Formula; System; Theory; Remark; Result
formation of BBr2 and GeH3Br from BBr3 and GeH3 via gas-phase abstraction; -; transition-state theory with Eckart tunneling on r2SCAN-D4//ωB97X-D3(BJ); -; "common logarithm of the high-pressure limiting rate coefficient in cm³ molecule⁻¹ s⁻¹ at 100 °C -20.9; common logarithm of the high-pressure limiting rate coefficient in cm³ molecule⁻¹ s⁻¹ at 200 °C -19.4; common logarithm of the high-pressure limiting rate coefficient in cm³ molecule⁻¹ s⁻¹ at 300 °C -18.4; common logarithm of the high-pressure limiting rate coefficient in cm³ molecule⁻¹ s⁻¹ at 400 °C -17.6"
the gas-phase ligand exchange Ta((CH3)3CN)(N(CH3)2)3 + BH3 → TaH((CH3)3CN)(N(CH3)2)2 + BH2N(CH3)2; -; transition-state theory with Eckart tunneling on PBE0-D3(BJ)//ωB97X-D3(BJ); "not checked against measurements; in ωB97M-V at 300 °C it's limited by collisions, so only an upper bound; overstated, as the saddle lies below the reactants"; "common logarithm of the high-pressure limiting rate coefficient in cm³ molecule⁻¹ s⁻¹ at 100 °C -9.2; common logarithm of the high-pressure limiting rate coefficient in cm³ molecule⁻¹ s⁻¹ at 200 °C -9.2; common logarithm of the high-pressure limiting rate coefficient in cm³ molecule⁻¹ s⁻¹ at 300 °C -9.1; common logarithm of the high-pressure limiting rate coefficient in cm³ molecule⁻¹ s⁻¹ at 400 °C -9.1"
ligand-exchange pathway from Ti(CH3)Cl3 + SiH2Cl2 to TiHCl3 + SiHCl2CH3 in the gas phase; -; transition-state theory with Eckart tunneling on r2SCAN-D4//ωB97X-D3(BJ); not checked against measurements; "common logarithm of the high-pressure limiting rate coefficient in cm³ molecule⁻¹ s⁻¹ at 100 °C -29.6; common logarithm of the high-pressure limiting rate coefficient in cm³ molecule⁻¹ s⁻¹ at 200 °C -26.7; common logarithm of the high-pressure limiting rate coefficient in cm³ molecule⁻¹ s⁻¹ at 300 °C -24.8; common logarithm of the high-pressure limiting rate coefficient in cm³ molecule⁻¹ s⁻¹ at 400 °C -23.5"
the gas-phase protolysis Ta(NH2)3I2 + NH3 → Ta(NH2)4I + HI; -; transition-state theory with Eckart tunneling on ωB97M-V//ωB97X-D3(BJ); this method missed its lab check on rates; "common logarithm of the high-pressure limiting rate coefficient in cm³ molecule⁻¹ s⁻¹ at 100 °C -18.2; common logarithm of the high-pressure limiting rate coefficient in cm³ molecule⁻¹ s⁻¹ at 200 °C -17.2; common logarithm of the high-pressure limiting rate coefficient in cm³ molecule⁻¹ s⁻¹ at 300 °C -16.5; common logarithm of the high-pressure limiting rate coefficient in cm³ molecule⁻¹ s⁻¹ at 400 °C -16.0"
gas-phase protolytic ligand exchange between IrF6 and (CH3)2NNH2 forming Ir(CH3N(CH3)NH)F5 and HF; -; transition-state theory with Eckart tunneling on ωB97M-V//ωB97X-D3(BJ); "this method missed its lab check on rates; in ωB97M-V at 300 °C it's limited by collisions, so only an upper bound; needs a change of spin, so may be far slower; overstated, as the saddle lies below the reactants; strong spin-orbit coupling is left out"; "lg(k/cm³ molecule⁻¹ s⁻¹) for reaction on the quartet spin surface at 100 °C and p → ∞ -9.5; lg(k/cm³ molecule⁻¹ s⁻¹) for reaction on the quartet spin surface at 200 °C and p → ∞ -9.5; lg(k/cm³ molecule⁻¹ s⁻¹) for reaction on the quartet spin surface at 300 °C and p → ∞ -9.4; lg(k/cm³ molecule⁻¹ s⁻¹) for reaction on the quartet spin surface at 400 °C and p → ∞ -9.4"
SiHCl3 + CH3SH → SiCl3SCH3 + H2 (gas-phase protonolysis); -; transition-state theory with Eckart tunneling on r2SCAN-D4//ωB97X-D3(BJ); the same calculation in ωB97M-V missed its lab check on rates; "common logarithm of the high-pressure limiting rate coefficient in cm³ molecule⁻¹ s⁻¹ at 100 °C -35.9; common logarithm of the high-pressure limiting rate coefficient in cm³ molecule⁻¹ s⁻¹ at 200 °C -31.5; common logarithm of the high-pressure limiting rate coefficient in cm³ molecule⁻¹ s⁻¹ at 300 °C -28.5; common logarithm of the high-pressure limiting rate coefficient in cm³ molecule⁻¹ s⁻¹ at 400 °C -26.4"
the gas-phase protolysis Sc(acac)3 + HCl → Sc(acac)2Cl + Hacac; Hacac: acetylacetone (enol), acac: acetylacetonate; transition-state theory with Eckart tunneling on r2SCAN-D4//ωB97X-D3(BJ); the same calculation in ωB97M-V missed its lab check on rates; "common logarithm of the high-pressure limiting rate coefficient in cm³ molecule⁻¹ s⁻¹ at 100 °C -13.7; common logarithm of the high-pressure limiting rate coefficient in cm³ molecule⁻¹ s⁻¹ at 200 °C -13.8; common logarithm of the high-pressure limiting rate coefficient in cm³ molecule⁻¹ s⁻¹ at 300 °C -13.8; common logarithm of the high-pressure limiting rate coefficient in cm³ molecule⁻¹ s⁻¹ at 400 °C -13.9"
ligand-exchange pathway from TiF4 + SnCl4 to TiClF3 + SnCl3F in the gas phase; -; transition-state theory with Eckart tunneling on r2SCAN-D4//ωB97X-D3(BJ); not checked against measurements; "common logarithm of the high-pressure limiting rate coefficient in cm³ molecule⁻¹ s⁻¹ at 100 °C -17.3; common logarithm of the high-pressure limiting rate coefficient in cm³ molecule⁻¹ s⁻¹ at 200 °C -16.6; common logarithm of the high-pressure limiting rate coefficient in cm³ molecule⁻¹ s⁻¹ at 300 °C -16.2; common logarithm of the high-pressure limiting rate coefficient in cm³ molecule⁻¹ s⁻¹ at 400 °C -15.8"